DFT results

crystal; space group; system; method; result
gallium aluminum arsenide (Ga7AlAs8); #216; C_Ga defect, chemically ordered alloy, 4a site, 4 As neighbors, mean bond length 2.46 Å; r2SCAN; "net atomic charge of C from Bader analysis, defect charge state +1 -0.82 e; net atomic charge of C from Bader analysis, defect charge state 0 -0.76 e; net atomic charge of C from Bader analysis, defect charge state -1 -0.92 e"
alpha-AlF3; -; C_Al defect; r2SCAN; net atomic charge of C from Bader analysis, defect charge state -4 -0.92 e